First-principles data

OH-terminated amorphous SiO2 (4.1 OH nm⁻²), O atom (in a molecule with no bond to the surface; bonded to H and C; accepting an H bond from O, donating an H bond to O) of intact adsorbed BuOH, adsorption density 0.69 nm⁻² by PBEsol ΔSCF on r2SCAN+rVV10 geometries (remark: its lab check passed, but had no case like this; one small patch, and a learned potential made the glass; the surface is metastable, as it has a lower form) -> core-level O 1s binding energy (from the vacuum level of the adsorbate-free surface, calibrated to one measured line) 538.48 eV, core-level O 1s binding-energy shift (relative to the substrate's own line) 0.32 eV
OH-terminated amorphous HfO2 (6.7 OH nm⁻²), O atom (bonded to C, and to Hf of the surface) of intact adsorbed EtCOOH, adsorption density 0.84 nm⁻² by HSE06 ΔSCF on r2SCAN+rVV10 geometries (remark: its lab check passed, but had no case like this; one small patch, and a learned potential made the glass) -> core-level O 1s binding energy (from the vacuum level of the adsorbate-free surface, calibrated to one measured line) 537.33 eV, core-level O 1s binding-energy shift (relative to the substrate's own line) 2.98 eV
OH-terminated α-Al2O3(1-102) with terminal and bridging OH densities of 4.1 and 4.1 nm⁻², respectively, surface O atom (bonded to H and Al; accepting an H bond from O; level with the surface's top heavy atom; one of 5 alike) by r2SCAN ΔSCF on r2SCAN+rVV10 geometries -> core-level O 1s binding energy (from the vacuum level, calibrated to one measured line) 536.35 eV, core-level O 1s binding-energy shift (relative to the substrate's own line) 0.53 eV, initial-state part of the O 1s shift (relative to the substrate's own line) -0.34 eV, final-state (screening) part of the O 1s shift (relative to the substrate's own line) 0.87 eV